{"formula": "ordered Sn0.5Ge0.5Se2", "sg": "No. 82", "case": "superlattice with a 3 + 3 repeat", "xc": "DD-PBE0", "median energy of the optical transitions [eV]": 5.438}